{"formula": "tetragonal CrTaO₄", "sg": "I4₁md", "xc": "r²SCAN+U", "magnetic moment [Bohr magnetons per atom]": 0.00}